First-principles data

With r2SCAN+rVV10, we obtain for pristine Cu2O(111) after adsorption of 14.5 HCl/nm² (in-plane supercell area: 1.24 nm2) (remark: a rebuilt layer, which a real surface needn't reach; from a provisional projection) a bond-averaged H-O ICOHP for added H atoms with O coordination number 1 of -8.69 eV and a mean hydrogen–oxygen bond order (ICOBI) for added hydrogen bound to 1 O of 0.71.
With B3LYP-D4/C-PCM with no outer waters, we obtain for [Ru(C3H2O4)2(H2O)2]2- in aqueous media (octahedral, singlet, ligand bound by 4 carboxyl O; ligand, in any protonation state: malonate) a highest harmonic vibrational frequency of 3809 1/cm.
With LDA, we obtain for wurtzite AlN with Zn on 16.7% of the cation sites and Si on 16.7% of the cation sites ((0001) film at +2% biaxial strain, one quasi-random Al32Zn8Si8N48 cell, uniform polarization reversal through the layered hexagonal structure) (remark: the same calculation in r2SCAN+rVV10 missed its lab check; real films switch at far lower fields) an intrinsic coercive field from the maximum slope of the switching path, forward of 32.8 MV/cm and an intrinsic Ec from the steepest slope of the path (backward) of 32.7 MV/cm.
Calculations on the Si_{N}-Ge_{Si} complex in beta-silicon nitride (charge +2, spin 1/2, on the N site with 3 Si at a mean 1.74 Å, about Cs symmetry, nucleus: N with 3 Si at 1.72 to 1.74 Å, 3.99 Å from the atom with the most spin, mean of 2 alike) with r2SCAN on HSE06 geometries (remark: in a test radical the isotropic part was over 25% off the all-electron value) yield an isotropic part of the nitrogen-14 hyperfine tensor of 2.00 MHz and a ¹⁴N anisotropic hyperfine constant b (A∥ = a + 2b) of 0.61 MHz.
With DD-r2SCAN, we obtain for the Mg_{Ga}-Al_{Ga} complex in monoclinic gallia (energetically preferred configuration in each charge state) (remark: not checked against measurements) an acceptor ionization energy (-1/0) of 1.60 eV, a pressure coefficient of the energy separation from the VBM up to the (0/-1) level of -6 meV/GPa and a pressure derivative of the (0/-1) level depth below the conduction-band minimum of 51 meV/GPa.
Calculations on a Si_{N} center in N6 Ta5 (P6_3/mcm) with PBEsol on r2SCAN geometries (remark: not checked against measurements) yield a heat of solution of silicon (references: bulk Si, N2) of 4.46 eV.
Calculations on gaseous SbH2Br (name: bromodihydridoantimony) with binary-encounter-Bethe (BEB) theory on G0W0 levels//ωB97X-D3(BJ) (remark: not checked against measurements) yield a σ_ion (total, electron impact, 70 eV) of 10.0 Å², a σ_ion (total, electron impact, 100 eV) of 9.16 Å², a σ_ion (total, electron impact, 200 eV) of 6.63 Å², a σ_ion (total, electron impact, 500 eV) of 3.62 Å² and a σ_ion (total, electron impact, 1000 eV) of 2.13 Å².
With PBEsol, we obtain for a single V adatom on Zn(0001) (remark: the same calculation in r2SCAN+rVV10 missed its lab check on barriers) an activation energy for adatom hopping along the easiest direction of 0.256 eV.
Calculations on a Ta atom (in C6H18N3Ta; bonded to 3 N, and to O of the surface) of the adsorbed product of the step O-Ta(NMe2)4* + H → O-Ta(NMe2)3* + HNMe2 (earlier: Ta(NMe2)5 binds at O-H and loses NMe2 as HNMe2) on (101) face of alpha-cristobalite SiO2 carrying 4.9 hydroxyls per square nanometre as single silanols (adsorbate coverage of 0.61 per nm²) with HSE06 ΔSCF on r2SCAN+rVV10 geometries (remark: its lab check passed, but had no case like this; its calibration, in a metal, may not carry over; the product may have lower forms; about the mean of a spin-split line; less sure for a transition metal in a compound) yield a binding energy Eb of the tantalum 4f7/2 level with respect to the vacuum level of the surface without adsorbates (calibrated to one measured line) of 29.57 eV.
With TASK, we obtain for nitrogen vacancy near the interface of (0001)-oriented GaN with HfO2 (GaN side of interface 1, the Ga-face (0001) of GaN facing HfO2, 1.5 Å in, 4 Ga neighbours) (remark: one site in one model; one charge is only metastable; not converged with the cell's size; the same calculation in HSE06 missed its lab check) a defect transition level (-1/-2) above EV of GaN of 3.59 eV, a defect transition level (-1/-3) above EV of GaN of 3.48 eV and a defect transition level (-2/-3) above EV of GaN of 3.38 eV.
Calculations on Sb dissolved in tungsten semicarbide (P-31m) (chemical potentials bounded by the elemental phases or spontaneous vacancy formation, competing compounds not considered) with PBEsol on r2SCAN geometries (remark: the same calculation in r2SCAN missed its lab check; this route is in doubt) yield an equilibrium activation energy Q for diffusion via W vacancies in the W-rich limit, measured from its lowest-energy site of 3.89 eV and an activation energy for W-vacancy-mediated diffusion at equilibrium under C-rich conditions, referenced to the most stable site of 3.79 eV.
With LDA, we obtain for a superlattice of alternating (001) layers of perovskite CaTiO3 and CaHfO3 (1/1 cation-plane period, relaxed to zero stress, P21 symmetry, pseudocubic axes a ≤ b, monodomain at 0 K with the strain fixed) (remark: the same calculation in r2SCAN+rVV10 missed its lab check; the cell is polar, so this may be a frozen ferroelectric's response; r2SCAN+rVV10 overestimates undoped CaTiO3's permittivity) an orientationally averaged static dielectric constant of 61.7, an out-of-plane static relative permittivity of 40.0, a static relative permittivity along the a axis of 88.7, a total (electronic + ionic) dielectric constant along b of 56.4 and a static dielectric tensor component εcc of 39.9.
With DD-r2SCAN, we obtain for Sb on Si's site next to interstitial C in diamond cubic Si (Fd-3m) (net spin 1 μB at charge 0 and 0 μB at charge -1) an acceptor ionization energy (-1/0) of 1.06 eV and a (-1/0) thermodynamic transition level below the conduction band edge of 0.09 eV.
Calculations on a metal with a share of the trapped electrons at interstitial H (charge -1; with two electrons trapped on metals) in amorphous 2:1:2 indium-gallium-zinc oxide with LAK on r2SCAN geometries (remark: such values missed their lab check, which had only other elements; a learned potential made the glass; most sites may ionize in a larger cell; some sites aren't minima in HSE06; most sites include a lasting rearrangement of the glass; most sites are probably less stable than at charge +1) yield a mean absolute ¹¹⁵In NQCC (C_Q) for 34 sites occupied by In of 280 MHz, a smallest absolute ¹¹⁵In quadrupole coupling constant C_Q among 34 sites where the atom is In of 109 MHz, a largest ¹¹⁵In NMR quadrupolar coupling magnitude C_Q among 34 sites where the atom in question is indium of 432 MHz, a 1σ width of the distribution of indium-115 quadrupolar coupling (C_Q) magnitudes over 34 In sites of 81 MHz, an absolute value of C_Q(¹¹⁵In), averaged over the 8 sites with 3-fold oxygen coordination of 347 MHz and an absolute value of C_Q(¹¹⁵In), averaged over the 16 sites with 4-fold oxygen coordination of 256 MHz.
With HSE06, we obtain for interstitial-type O defect near the boundary of non-crystalline HfO2 on non-crystalline In3GaZn2O8 (located 0.5 Å from interface 2 within a-In3GaZn2O8, at q = 0 bonded to 1 Hf + 1 O + 2 Zn, at q = -2 bonded to 2 Hf + 1 Zn) (remark: one site in one model; the defect moves or rebonds away from this site; this method missed its lab check) an a_iso (17O, atom with the most spin, q = -1) of -38.8 MHz.
Calculations on an MFM capacitor at V = 0 (film: Pca21 HfO2 (111), both electrodes: Ru (0001)) (6 cation planes thick, hcp Ru strained to fit the film, abrupt single-domain model, polarization counted from cubic fluorite, with 1/2 O removed and 1/2 F added for each outermost cation at its top interface, polarized away from the top interface) with TASK on r2SCAN+rVV10 geometries (remark: not checked against measurements) yield a ΔΦBn (top interface, vs. stoichiometric interface) of -0.27 eV.
With r2SCAN, we obtain for an O atom (bonded to 1 Ga and 2 Zn; 3.92 Å from the defect) at interstitial H (charge -1; as a hydroxyl; nearest metals Zn at 2.4 Å, Ga at 2.5 Å, Ga at 2.6 Å, Zn at 2.6 Å and Ga at 2.9 Å) in gallium zinc oxide (amorphous, 1 Ga per 1 Zn) (remark: such values missed their lab check; a learned potential made the glass; metals trap two of the electrons) a ¹⁷O NMR quadrupolar coupling parameter C_Q of 5.14 MHz and an asymmetry ηQ of the quadrupole coupling tensor of 0.52.
With RPBE//rev-vdW-DF2, we obtain for the reaction RuOF4* → RuF4* + O* on Ru(0001) precovered with 4.9 C2H5 per nm² (1.02 nm² cell) (remark: the layer has a lower arrangement that the search missed; the saddle has no imaginary mode on a rigid slab; the search may have missed a lower arrangement of the layer; any barrier to entering the layer is left out) an ETS relative to the gas-phase reactant of -2.16 eV.
Calculations on tantalum disilicide (P6_222) (C40 structure, (0001)[-12-10] shear, all other stress components relaxed) with RPBE yield a true shear stress at a shear strain of 1.4% of 1.86 GPa, a true shear stress at a shear strain of 3.5% of 4.62 GPa, a true shear stress at a shear strain of 7% of 9.05 GPa, a true shear stress at a shear strain of 10.5% of 13.1 GPa, a true shear stress at a shear strain of 14% of 16.4 GPa and a true shear stress at a shear strain of 17.5% of 18.7 GPa.
Calculations on a Pd_{Si} center in 4H-silicon carbide (4H, Si(h) site, q = +2) with r2SCAN yield a separation between the palladium atom and each of its 3 nearest carbon atoms of 2.02 Å, a Pd–C stretching force constant for the 3 nearest C neighbors of 7.6 eV/Å², a Pd–C distance (4th nearest C atom) of 2.04 Å and a Pd–C stretching force constant for the 4th nearest C atom of 7.1 eV/Å².
With harmonic transition-state theory on r2SCAN+rVV10//rev-vdW-DF2, we obtain for the elementary step CH2CH2NH2* → CHCH2NH2* + H* at the Co/Si-terminated (110) surface of CoSi2 (remark: the same calculation in rev-vdW-DF2 missed its lab check on barriers) a log10(kf/s⁻¹) at 200 °C of 5.4, a log10(kf/s⁻¹) at 300 °C of 6.7, a log10(kf/s⁻¹) at 400 °C of 7.7 and a log10(k_rev/s⁻¹) at 300 °C, per site at unit coverages of 6.5.
With HSE06 ΔSCF on r2SCAN+rVV10 geometries, we obtain for an F atom (in F4Mo; bonded to Mo; accepting an H bond from O; one of 2 alike) of the adsorbed product of the step O-H* + O-MoF5* → (O)2MoF4* + HF (earlier: MoF6 binds at O-H and loses F as HF) on InGaZnO4 (amorphous, 6.9 surface OH per nm²) (adsorbate coverage of 0.86 per nm²) (remark: not checked against measurements; one small patch, and a learned potential made the glass; the surface is metastable, as it has a lower form; the product may have lower forms; less sure, as electrons probably drifted into a level that the hole pulls down) a F 1s core-level shift (CLS) from the line of F bound to Mo in gas-phase MoF6 of -3.80 eV.
Calculations on a surface Ti atom (bonded to 5 O, and to I of the adsorbate; 1.5 Å below the adsorbate-free surface's top heavy atom) beside reacted SiH2I2 (split into H2ISi (on O) and I (on Ti)) on hydroxylated anatase TiO2(001) at a terminal OH coverage of 4.7 nm⁻² (adsorbate coverage of 0.78 per nm²) with r2SCAN ΔSCF on r2SCAN+rVV10 geometries (remark: its lab check passed, but had no case like this; the real surface's full reconstruction is left out; its calibration, in a metal, may not carry over; other products may be lower; less sure for a transition metal in a compound) yield a binding energy Eb of the titanium 2p3/2 level with respect to the vacuum level of the surface without adsorbates (calibrated to one measured line) of 463.06 eV.
With rev-vdW-DF2, we obtain for inward diffusion of F at the Ru/Si-terminated CsCl-type RuSi(110) surface (starting at the energetically preferred surface site and ending at the preferred site in the first 2.15 Å below the surface, 1.4 F atoms/nm²) (remark: not checked against measurements; the shallow and deep sites lie at nearly one depth; the saddle leads to a state with a displaced host atom) an overall electronic energy barrier (w/o ZPVE) of 5.14 eV.